First-principles data

We ran PBEsol on r2SCAN geometries on the recoil ejection of Cl from the surface of bare p(2×2) buckled-dimer (100) surface of silicon modified by adding 5.1 HCl per square nanometer (kick along the outward normal to the Cl atom, which has 1 Cl-Si bond to the surface and is outermost, 1.18 nm² cell at 0 K) (remark: the same calculation in r2SCAN missed its lab check on differences between elements' cohesive energies) and found that its energy to remove a neutral Cl atom to infinity without relaxation is 4.47 eV.